Simulation summary

Cu2O(100) slab with 5.6 bridge-bonded OH per nm² (native Cu oxide model), reaction O-H* + Ru(tmm)(CO)3 → O-Ru(CO)3(tmm·H)* (Ru(tmm)(CO)3 = tricarbonyl(trimethylenemethane)ruthenium) at a full inhibitor layer of acetylacetone (enol) (bound by Hacac + OH* → C5H7O2* + H2O; 2.8 per nm²), surface cell area 1.43 nm² by rev-vdW-DF2//r²SCAN+rVV10 (remark: not checked against measurements) → reaction energy from the separated reactants to the adsorbed products 2.19 eV
splitting of an adsorbed C2H4 molecule into 2 CH2 adspecies on Ru(10-11) by rev-vdW-DF2 (remark: not checked against measurements) → reaction energy for separately adsorbed reactants and products -0.31 eV
CH2CHCH* + O* → CHCHCH* + OH* step on the (111) surface of Ni by RPBE//rev-vdW-DF2 (remark: not checked against measurements) → reaction energy for separately adsorbed reactants and products 0.13 eV
GaAs(110), with one OH on each top Ga and one H on each top As, etch step *Ga + *OH + HBr(g) → *Ga-Br + H2O(g) (HBr turning OH into H2O), 1.35 nm² supercell by RPBE//r²SCAN+rVV10 (remark: not checked against measurements; the surface is metastable, as it has a lower form) → reaction energy ΔE = E(separated products) − E(separated reactants) -0.78 eV, energy change from the separated reactants to the products as adsorbed, desorption not included -0.93 eV, ΔE_des of the gaseous product 0.15 eV
β-Si3N4(0001) with 6.0 NH2 and 6.0 NH per nm², reaction N-H* + N-SiH3* → (N)2SiH2* + H2 (later ligand exchange; following N-H* + SiH3(NiPr2) → N-SiH3* + HNiPr2; the grafted Si is bonded to one NH of the surface), 1.50 nm² cell by rev-vdW-DF2//r²SCAN+rVV10 (remark: not checked against measurements) → reaction energy to the separated products 0.07 eV, ΔE_rxn (adsorbed products, before desorption) 0.01 eV, energy of desorption of the gaseous product 0.06 eV
decomposition of adsorbed SiHOC(CH3)(CHC(CH3)(O)) to adsorbed acetylacetonate and adsorbed SiH on the silicon-terminated (011) surface of IrSi (indexed with b < a < c), acac: acetylacetonate by RPBE//rev-vdW-DF2 (remark: not checked against measurements) → reaction energy for separately adsorbed reactants and products 0.86 eV
amorphous SiO2 with 4.1 OH per 100 Å² of surface, reaction [C2H3O2]* + Ru(dmpd)2 → dmpd* + [C2H3O2]Ru(dmpd) (Ru(dmpd)2 = bis(2,4-dimethylpentadienyl)ruthenium) at a full inhibitor layer of acetic acid (bound by AcOH + OH* → C2H3O2* + H2O; 3.4 per nm²), less one molecule per cell,, surface cell area 1.45 nm² by ωB97M-V//r²SCAN+rVV10 (remark: not checked against measurements; one patch of a glass that a learned potential made; the slab has a lower form) → net reaction energy with reactants and products at infinite separation 1.61 eV
reaction ZrI2* + H* → ZrI* + HI* on Si-terminated ZrSi2(021) (axes c < a < b) by optB88-vdW//rev-vdW-DF2 (remark: this method puts whole depositions too far uphill) → reaction energy for separately adsorbed reactants and products 1.99 eV